Simulation summary

Ba2CuOsO6 (I4/mmm); r2SCAN+U; saturation magnetization: 0.25 T; spin polarization at the Fermi level: 88 %
francium niobium bromide FrNbBr6 (No. 15); r2SCAN+rVV10; average Bader volume of Fr: 40.6 Å^3; average Bader volume of Nb: 12.1 Å^3; average Bader volume of Br: 35.4 Å^3